{"formula": "zinc-blende GaP", "sg": "F-43m", "case": "interstitial Si, charge +2", "xc": "GGA-PBEsol", "remark": "from a small supercell, whose images affect the defect strongly", "d(Si–P) for the 4 closest P atoms [Å]": 2.37, "Si–P bond-stretching stiffness for each of the 4 P atoms closest to Si [eV/Å²]": 3.9, "d(Si–Ga) for the 6 closest Ga atoms [Å]": 2.88, "Si–Ga bond-stretching stiffness for each of the 6 Ga atoms closest to Si [eV/Å²]": 2.5}
{"formula": "c-BP", "case": "Si_i defect, neutral charge state", "xc": "GGA-PBEsol", "remark": "from a small supercell, whose images affect the defect strongly", "Si–P distance to the 2nd nearest P atom [Å]": 2.33, "k_stretch(Si–P) for the 2nd closest P atom to Si [eV/Å²]": 6.9, "Si–P distance (3rd to 4th nearest P atoms) [Å]": 2.45, "radial force constant per pair for the 3rd to 4th shortest Si–P distances [eV/Å²]": 3.1}